[r2SCAN] La3Ni6Ga2 [Im-3m], (211) surface, no spin: surface energy per unit area = 1.14 J m⁻²
[r2SCAN] RbO2 (rubidium hyperoxide) [#71]: A({001})/A_total from the Wulff construction = 35.2 %